formula, symmetry, system, method, bulk elastic modulus [GPa]
Ba2PtSi, R3m, -, PBEsol, 17
Mo2TiS5Se, "Cm, monoclinic", -, rVV10, 47
Mo4S3Se3Te2, "P3m1, trigonal", -, rVV10, 46
NaRuPb2O6, R3, -, MACE-MPA-0 (machine-learned potential), 49
cobalt aluminum silicide Co4Al3Si, "Im-3m, cubic", -, PET-OMat-S (machine-learned potential), 187
cubic RuTe2, -, at p = 2 GPa, r²SCAN, 131
Zr-W compound Zr5W, "C2/m, monoclinic", -, PET-MAD-S 1.6 (machine-learned potential), 84
magnesium cadmium mercury telluride MgCdHg2Te4, "Cm, monoclinic", -, MACE-MPA-0 (machine-learned potential), 35
In5C3N, "P6_3mc, hexagonal", -, PBEsol, 111
aluminum indium arsenide Al5InAs6, "P-31m, trigonal", -, PET-OMAD-S (machine-learned potential), 83
Y2AgHgGa4Al2, C222, -, PBEsol, 88
zirconium niobium aluminum carbide ZrNbAlC, "P-6m2, hexagonal", -, PBEsol, 160
niobium tungsten hafnium carbide NbWHfC3, "P3m1, trigonal", -, HSE06, 220
InAl2P2As, "I-4m2, tetragonal", -, GFN1-xTB (tight binding), 68
La-Cu-Zn-Ga compound LaCuZnGa2, "I-4m2, tetragonal", -, PET-OMat-S (machine-learned potential), 75
InGa3P3Sb, P3m1, -, AM05, 65
magnesium cadmium arsenide MgCdAs4, "P222_1, orthorhombic", "SL with (m, n) = (2, 2)", PET-OMat-S (machine-learned potential), 34
ScBSe3, R-3c, -, PBEsol, 64
CoNi2Zn3, P4/mmm, -, PBEsol, 178
BaCuSn3, I4mm, -, optB88-vdW, 48
half-Heusler ZrPdGe, "F-43m, cubic", -, AM05, 144
V2Fe, P-3m1, -, PET-OMat-S (machine-learned potential), 197
Y-Ag-Au compound YAgAu2, "P4/mmm, tetragonal", -, PBEsol, 107
Ba-Pt-Zn compound Ba2PtZn, "Amm2, orthorhombic", -, PET-OMAD-S (machine-learned potential), 28
Zr-Ag-Zn compound ZrAgZn2, "Fm-3m, cubic", -, PBEsol+SOC, 120
rubidium cesium sulfide RbCsS, "F-43m, cubic", -, PET-MAD-S 1.6 (machine-learned potential), 16
copper gold telluride CuAuTe2, "P3m1, trigonal", -, PBEsol, 63
Zn4Hg2Se4TeS, "Cm, monoclinic", -, Stillinger-Weber (force field), 69
titanium tin selenide TiSnSe4, "P222_1, orthorhombic", -, PBEsol, 15
BaAg2S2, I41/amd, -, PBEsol, 39
CuGa3Sb2Se2, P-4m2, -, HSE06, 58
silver aluminum bismuth telluride AgAl3Bi2Te2, "P-4m2, tetragonal", -, PET-MAD-S 1.6 (machine-learned potential), 45